Calculated properties

When cleavage through a sheet of Sc on Mo sites in the (001) plane of MoSi₂ (space group I4/mmm) (C11b structure, 2.44 Sc per nm² or 1 per 4 primitive cells of the plane, neutral cell, cut between atomic planes 1.33 Å apart, with Si outermost on both sides, with Sc on the relaxed surface after cleaving) is calculated with r²SCAN, the Bader charge of Sc is 1.45 e, the shortest Sc-Si distance is 2.615 Å and the height of Sc above the outermost host atom is -0.71 Å.
We ran r²SCAN+rVV10 on the etch step (*O)2Si(OH)2 + HF(g) + NH3(g) → (*O)SiF(OH)2 + *OH + NH3(g) (HF breaking the Si-O back bond, with NH3 as the proton's relay) on α-quartz SiO2(0001) with 9.7 geminal silanols per nm² (1.44 nm² cell) (remark: this method missed its lab check on barriers; a better way to the gas may need less; a lower path may exist) and found that its overall barrier (largest rise from any state to a later one, desorption included) is 1.86 eV.
When H₃O⁺-assisted cleavage of the Mo–O bond by HF in water for the MoO₂(OH)-OMoO₂OH cluster model of MoO₃ (3 further explicit waters, etchant at 1 mol/L, its parts already together, an alternative to the lowest path found, a path on which the metal first binds the new group) is calculated with LC-ωPBE-D3(BJ)/SMD//B3LYP-D4 (remark: this method missed its lab check; the metal has fewer neighbors than in many solids, so may react far more easily than its film; the metal may hold too few waters; ωB97M-V's barriers on metals are below measured ones; forms with a further bridge, which can be much lower, were left out), the Gibbs energy barrier at 25 °C (largest rise from the reactants or any minimum reached first) is 35.6 kJ/mol.
We ran BEEF-vdW on rev-vdW-DF2 geometries on an ordered monolayer of the carboxylic acid C9H18O2 (R-COOH → RCOO* + H*, R = octyl, H* on a surface anion) on clean rutile TiO₂(110) slab (5.23 molecules per nm², 2 per cell) (remark: not checked against measurements; sensitive to the slab's thickness; not every molecule is bonded to the surface; protons moved, so the layer isn't quite the equation's product) and found that its reaction energy per molecule (from the uncoated surface and the gas, negative if favourable) is -1.43 eV.
We ran HISS on missing oxygen atom in amorphous In-Zn oxide with an In-to-Zn atomic ratio of 1:3 (remark: a learned potential made the glass; not checked against measurements; some of its traps are shallow in r2SCAN, and may ionise in a larger cell) and found that its standard deviation over samples of the transition level (+2/0, between each charge's most stable site) is 0.19 eV.
We ran r²SCAN+rVV10 on a surface Ta atom (bonded to H and 10 Ta, and to C of the adsorbate; 0.1 Å above the adsorbate-free surface's top heavy atom; one of 2 alike) beside reacted C2H4 (split into C2H2 (on Ta) and 2 × H (on Ta)) on bare Ta(110) (coverage 0.81 per nm²) (remark: other products may be lower) and found that its bond length Ta-H is 2.16 Å, its shortest bond length Ta-Ta is 2.84 Å, its longest bond length Ta-Ta is 3.31 Å and its bond length Ta-C (to the adsorbate) is 2.21 Å.
We ran r²SCAN+rVV10 on the band of the N-H stretch of hydrogen-bonded NH2 bonded to Si (one mode per cell) at the reacting site before the step N-HfCl(NH2)2* + NH3 → N-Hf(NH2)3* + HCl (earlier: HfCl4 binds at N-H and loses Cl as HCl, then NH3 replaces the grafted group's Cl with NH2, releasing HCl (twice)) on β-Si3N4(0001) with 6.0 NH2 and 6.0 NH per nm² (1.5 nm² cell) and found that its mean length of the stretching bonds is 1.025 Å, its Cartesian force constant between the bond's two atoms (along the bond) is 36.8 eV/Å² and its hydrogen-bond length from H to N is 2.13 Å.
When an F atom (bonded to Ti; one of 2 alike) of intact adsorbed TiF4 on bare C54-TiSi2(001) (coverage 0.64 per nm²) is calculated with r²SCAN ΔSCF on r²SCAN+rVV10 geometries (remark: not checked against measurements; the thin slab distorts; the surface is metastable, as it has a lower form), the core-level F 1s binding-energy shift (relative to F bonded to Ti in gaseous TiF4, after adding the adsorbate-free surface's work function) is -5.11 eV, the initial-state part of the F 1s shift (relative to F bonded to Ti in gaseous TiF4, after adding the adsorbate-free surface's work function) is -2.32 eV and the final-state (screening) part of the F 1s shift (relative to F bonded to Ti in gaseous TiF4, after adding the adsorbate-free surface's work function) is -2.79 eV.
We ran r²SCAN molecular dynamics on the recoil ejection of O from the surface of TiN(100), initially bare, with N swapped for 2 O at 11.2 nm⁻² (kick along the outward normal to the O atom, which has 2 O-Ti bonds to the surface and lies 0.08 Å below the highest atom, 0.71 nm² cell at 0 K, one trajectory after a recoil of 11.31 eV) and found that its gain in potential energy (at 4.71 fs) is 1.38 eV, its gain in potential energy (at 9.97 fs) is 4.08 eV, its gain in potential energy (at 15.22 fs) is 6.14 eV, its gain in potential energy (at 22.88 fs) is 7.45 eV, its gain in potential energy (at 31.93 fs) is 8.22 eV and its gain in potential energy (at 42.42 fs) is 8.83 eV.
We ran HSE06 on r²SCAN+rVV10 geometries on layered hexagonal (held flat) AlN with In on 4.17% of the cation sites and La on 4.17% of the cation sites (stress-free, one quasi-random Al44In2La2N48 cell) (remark: not checked against measurements) and found that its highest filled level relative to the wurtzite phase's (aligned at the anions) is 0.77 eV and its lowest empty level relative to the wurtzite phase's (aligned at the anions) is 0.13 eV.
We ran rev-vdW-DF2 on the reaction Hf(CH3NCH2)(N(CH3)2)2(Cp)* → Hf(N(CH3)2)2(Cp)* + CH3NCH2* on Si-terminated HfSi(210) (axes b < c < a) (remark: this method missed its lab check; no saddle was found on the path) and found that its energy of the proposed path's top above the adsorbed reactant is 0.30 eV.
When a surface Si atom (bonded to H and 2 Si, and to C of the adsorbate; 1.4 Å below the adsorbate-free surface's top heavy atom) beside reacted C2H2 (inserted into a surface Si-Si bond) on OH/H-terminated Si(100)-(2×1) (one of each per dimer, all OH on the same side of the dimer row) (coverage 0.85 per nm²) is calculated with r²SCAN+rVV10 (remark: the surface is metastable, as it has a lower form; other products may be lower), the bond length Si-H is 1.49 Å, the bond length Si-Si is 2.35 Å and the bond length Si-C (to the adsorbate) is 1.87 Å.
When a shorted capacitor of wurtzite AlN (0001) between Pt(111) electrodes (8 cation planes thick, fcc Pt strained to fit the film, abrupt single-domain model, with 2/3 N added for each outermost cation at its top interface, at the bottom electrode) is calculated with r²SCAN+rVV10 (remark: this method missed its lab check; an electrode reconstructed; includes any change in the interface's bonding), the change in the electron barrier on polarization switching (pointing away from the electrode minus toward it) is 0.01 eV and the effective screening length is 0.000 Å.
We ran r²SCAN on an O atom (bonded to 1 In and 2 Ga; 2.78 Å from the defect) at an O vacancy holding two H (charge 0; as two H on metals; the missing O was bonded to 1 In, 1 Ga and 1 Zn; nearest metals Ga at 1.8 Å, Zn at 1.9 Å, In at 2.2 Å, Ga at 3.2 Å and Ga at 3.5 Å) in a-In–Ga–Zn–O with cation ratio In:Ga:Zn = 3:2:1 (remark: not checked against measurements; a learned potential made the glass; with the core hole its sign may differ) and found that its initial-state O 1s binding-energy shift (relative to its element's mean in the defect-free film) is 0.28 eV and its initial-state O 1s binding-energy shift (relative to the same atom without the defect) is -0.24 eV.
We ran r²SCAN on Y-substituted Pbca HfO₂ (antipolar orthorhombic), Y/(all cations) = 6.25%, compensating O vacancy site fraction = 1.56% (clamped to the polar phase's (111) plane at 0% biaxial strain, in its own lowest orientation, one quasi-random Hf30Y2O63 cell) (remark: not checked against measurements) and found that its shortest edge of the pseudocubic cell is 5.053 Å, its middle edge of the pseudocubic cell is 5.085 Å and its longest edge of the pseudocubic cell is 5.239 Å.
When a defect pair of a Be dopant on a Ga site and a Ga vacancy in GaN (charge -1, spin 3/2, about C1 symmetry, nucleus: Ga with 4 N at 1.93 to 1.97 Å, 1.93 Å from the atom with the most spin) is calculated with r²SCAN on HSE06 geometries (remark: the isotropic part lacks core polarization; in a test radical the isotropic part was over 25% off the all-electron value), the isotropic ⁶⁹Ga hyperfine coupling a is -40.0 MHz and the axial ⁶⁹Ga hyperfine coupling b (A∥ = a + 2b) is 1.31 MHz.